compound, symmetry, functional, calculated E_gap [eV]
Li2CeBr6, P-31m, HSE, 2.58
Zr2H2O3, R-3m, HSE, 3.96
Cd3O2S, Cmcm, HSE, 1.31
Zr5Sn2N3, R-3m, r2SCAN+rVV10, 0.00